DFT results

Q: What does PBEsol give for Ga,F-codoped t-Hf$_{0.5}$Zr$_{0.5}$O$_{2}$ (P42/nmc) with 6.25% Ga on the cation sublattice and 3.12% F on the anion sublattice (fully relaxed, single Hf$_{15}$Zr$_{15}$Ga$_{2}$O$_{62}$F$_{2}$ SQS) (remark: not checked against measurements; the tetragonal cell is distorted, and is tetragonal only on average; the atoms moved further after the cell was relaxed, which leaves some stress)?
A: The short lattice constant of the pseudocubic cell is 5.056 Å, the intermediate edge length of the pseudocubic cell is 5.059 Å and the pseudocubic long-axis length is 5.192 Å.

Task: estimate the HISS result for V_Ga close to the interface of amorphous Al$_{2}$O$_{3}$ deposited on amorphous InGaZnO$_{4}$ (in the amorphous InGaZnO$_{4}$, 0.4 Å away from interface 1) (remark: one site in one model; a metastable level in HSE06; the same calculation in HSE06 missed its lab check).
Answer: ε(-2/-3) − E$_{VBM}$, a-InGaZnO$_{4}$ 2.02 eV

Q: What does LAK on r2SCAN geometries give for a Ga atom (neighbours O at 1.81, 1.85 and 1.92 Å; nearest metal Ga at 3.10 Å; 1.89 Å from the defect) with the most spin in its sphere at an O vacancy (charge +1; the missing O was bonded to 1 In, 1 Ga and 2 Zn; nearest metals Ga at 1.9 Å, In at 2.2 Å, Zn at 2.4 Å, Zn at 2.6 Å and Ga at 3.4 Å) in a-InGaZnO$_{4}$ (cooling rate 270 K/ps) (remark: a learned potential made the glass; this form is never the stable one in HSE06)?
A: The s-orbital spin population in the atom's PAW sphere is 0.109 electrons, the n$_{p}$↑ − n$_{p}$↓ within the atomic PAW sphere is 0.102 electrons and the d-projected spin population within the atomic PAW sphere is 0.004 electrons.

Task: estimate the r2SCAN-D4/SMD//B3LYP-D4 result for NH$_{2}$O⁻-mediated Si–N bond breaking in the SiF$_{3}$-NHSiH$_{3}$ cluster model of silicon nitride in water (1 M etchant, 3 more waters treated explicitly, associative channel) (remark: this method missed its lab check).
Answer: Gibbs free energy of the reactant complex relative to the separated reactants at 25 °C -1.3 kJ/mol, free energy of TS1 (Si–N formation with H transfer) relative to the isolated reactants at 25 °C 14.8 kJ/mol, G(first intermediate, adduct) − G(separated reactants) at 25 °C -44.7 kJ/mol, Gibbs energy of the second transition state relative to the separated reactants (Si-O forms and Si-N breaks, 25 °C) -16.2 kJ/mol, Gibbs free energy of the second intermediate (adduct) relative to the separated reactants at 25 °C -68.1 kJ/mol and relative Gibbs energy of the third transition state (Si-O bond formation, 25 °C, separated reactants = 0) -26.7 kJ/mol

Task: estimate the r2SCAN-D4//ωB97X-D3(BJ) result for the gas-phase dissociation SiMe2(NH2)2 → SiMe(NH2)2 + CH3 (remark: not checked against measurements).
Answer: bond dissociation energy (BDE) at 0 K 3.63 eV

Q: What does PBEsol on r2SCAN geometries give for one impact of a neutral 15 eV He atom on clean (100) surface of tungsten (incident along the normal, on a line that passes 0.77 Å from W at the top and 1.23 Å from W 1.5 Å below the top, slab at 0 K, at the moment of the greatest force on the projectile) (remark: not checked against measurements; one trajectory, not a mean)?
A: The system potential energy measured from that of the unperturbed target and the free projectile is 9.34 eV.

Q: What does LDA give for boron-doped wurtzite AlN (8.33% of cation sites) with dopants filling consecutive basal planes in turn (lowest unconstrained ferroelectric switching pathway identified for 48 f.u., Al$_{44}$B$_{4}$N$_{48}$ supercell, zero external stress) (remark: not checked against measurements)?
A: The ferroelectric switching barrier is 93.5 meV per formula unit.

Task: estimate the optB88-vdW//rev-vdW-DF2 result for SiH$_{2}$OC(CH$_{3}$)(CHC(CH$_{3}$)(O))(a) fragmentation to acac(a) + SiH$_{2}$(a) on (111)-oriented NiSi$_{2}$ with a terminating layer of Si (acac: acetylacetonate) (remark: the same calculation in rev-vdW-DF2 missed its lab check).
Answer: E$_{a}$ from the adsorbed reactant 1.16 eV

Q: What does ωB97M-V//ωB97X-D3(BJ) give for gaseous TiBr (name: titanium monobromide)?
A: The lowest-energy spin multiplicity is 4.

Q: What does ωB97M-V//ωB97X-D3(BJ) give for gaseous IrMeCl (name: chloro(methyl)iridium) (remark: not checked against measurements; a ground state's spin is unsure; not a one-electron transition, so may not be a spectrum's first strong band)?
A: The first vertical ionization energy is 8.77 eV.

Task: estimate the HSE06 + Boltzmann transport with a constant mean free path result for LaMg$_{2}$Ni in Cmcm (after r2SCAN structural relaxation, unit cell with a < c < b) (remark: the same calculation in r2SCAN missed its lab check; a component's sign depends on the scattering that is assumed; so anisotropic that a polycrystal's value can lie far from the mean).
Answer: ordinary Hall coefficient R$_{0}$ at 295 K in a weak field parallel to a (negative for electron-like carriers) 9.33 ×10⁻¹⁰ m³/C, weak-field ordinary Hall coefficient at 295 K with the magnetic field along the b axis 1.26 ×10⁻¹⁰ m³/C, low-field ordinary Hall coefficient R$_{H}$ at 295 K for B ∥ c -1.77 ×10⁻¹⁰ m³/C and ordinary Hall coefficient R$_{0}$ in the weak-field limit at 295 K, averaged over directions (negative for electron-like carriers) 2.94 ×10⁻¹⁰ m³/C

Q: What does PBEsol on HSE06 geometries give for the vacancy-vacancy pair (V$_\text{In}$–V$_\text{O}$) in cubic In$_{2}$O$_{3}$ (S = 1/2 center of charge 0 and roughly C1 symmetry, on the In site coordinated by 6 O at 2.19 Å on average) (remark: this charge is never the stable one)?
A: The summed spin population Σρ(In) is -0.02 electrons and the summed spin population Σρ(O) is 1.02 electrons.

Q: What does r2SCAN+rVV10 give for single Al atom on freestanding 1H-phase MoSe$_{2}$ monolayer with two Se vacancies on opposite faces at nearest sites (at its landing site) (remark: this method missed its lab check)?
A: The vertical distance from the sheet midplane is 2.65 Å.

Task: estimate the r2SCAN result for the arsenic-fluorine pair (As$_\text{Si}$–F$_\text{O}$) in α-quartz SiO$_{2}$ in P3$_{2}$21 (in the q = -2 charge state) (remark: such values missed their lab check; the frozen core may make Si's shifts 10 to 20% too large).
Answer: initial-state chemical shift of the silicon 2p binding energy for one atom 2.7 Å from the centre of the defect, referenced to the perfect lattice -1.80 eV, initial-state chemical shift of the silicon 2p binding energy for one atom 3.2 Å from the centre of the defect, referenced to the perfect lattice -2.02 eV and initial-state chemical shift of the silicon 2p binding energy for one atom 4.1 Å from the centre of the defect, referenced to the perfect lattice -1.66 eV

Q: What does optB88-vdW//rev-vdW-DF2 give for CH$_{2}$CO on Ru(10$\bar{1}$5) (remark: the same calculation in rev-vdW-DF2 missed its lab check on binding energies)?
A: The harmonic Gibbs free energy of adsorption at 10 Pa and 200 °C is -0.90 eV, the harmonic Gibbs free energy of adsorption at 10 Pa and 300 °C is -0.62 eV and the harmonic Gibbs free energy of adsorption at 10 Pa and 400 °C is -0.35 eV.

Q: What does r2SCAN+rVV10//rev-vdW-DF2 give for adsorbed SiCl$_{2}$I on the Si-terminated (011) facet of PtSi (axes chosen so that b < a < c) (remark: the same calculation in rev-vdW-DF2 missed its lab check)?
A: The formation energy (gas-phase reference states: HCl, SiH$_{4}$, HI, H$_{2}$) is -3.73 eV.